crystal	symmetry	system	functional	remark	top optical phonon [cm⁻¹]
MgScIrGe	F-43m, no. 216	-	MACE-MPA-0 (machine-learned potential)	without LO-TO splitting	312
Cd2Mg3ZnTe6	P1	-	DFT-r2SCAN	without LO-TO splitting	262
CuPS3	P4_2/mnm, no. 136	under 8 GPa pressure	r²SCAN+D4	without LO-TO splitting	602
LiGaS2	I-42d	-	DFT-PBEsol	without LO-TO splitting	380
Nb5RuCN5	P3m1	-	PET-OMat-S (machine-learned potential)	without LO-TO splitting	665
SrMgC2O6	R-3	-	DFT-PBEsol	without LO-TO splitting	1437
Ti3RhAl3Sn2	P-62m, no. 189	-	PET-OMat-S (machine-learned potential)	without LO-TO splitting	358
palmierite-type Ba3Nb2O8	-	-	DFT-PBEsol	without LO-TO splitting	847